Calculated properties

- pristine molybdenum (110) substrate, surface Mo atom (bonded to 10 Mo, and to W and Cl of the adsorbate; level with the adsorbate-free surface's top heavy atom; one of 3 alike) beside the adsorbed product of the step WCl4* → WCl3* + Cl* (earlier: WCl5 dissociates at its bond to Cl), surface coverage 0.89 nm⁻²: PBEsol ΔSCF on r²SCAN+rVV10 geometries (remark: its lab check passed, but had no case like this; the product may have lower forms) Mo 3d5/2 XPS peak position on a Fermi-referenced binding-energy scale calibrated with one measured line 227.64 eV, molybdenum 3d5/2 core-electron binding energy shift (ΔCEBE) from the same level in the substrate -0.26 eV